Formula & System & Theory & Shortest distance from the molecule's N to an inhibitor's H [Å] & Height of the precursor's Hf above the undisturbed layer's top heavy atom [Å] & Net Bader charge of the adsorbed molecule [e] \\
\hline
bare W(110) surface & (cyclopentadienyl)tris(dimethylamido)hafnium adsorbed on a full inhibitor layer of isopropanol (bound by iPrOH → C3H7O* + ½ H2; 4.0 per nm²), supercell area of 1.48 nm² & r2SCAN+rVV10 & 2.55 & 3.9 & 0.01 \\